Ge2N2O (Cmc21) by PBEsol → isotropic shear modulus μ (Hill approximation) 59.86 GPa, E_VRH 143.1 GPa, polycrystalline Poisson's ratio ν (Hill average) 0.195, longitudinal acoustic velocity (polycrystalline average) 5.902 km s⁻¹, vt (polycrystal) 3.633 km s⁻¹